Calculated properties

At the r2SCAN+rVV10 level, a neutral cobalt antisite on the copper site (next to 8 Al, 5 Cu and 1 Ru) in Ru2CoCu2Al5 in P4mm (pure-element reservoirs, 40-atom supercell) shows an energy of formation of -0.21 eV.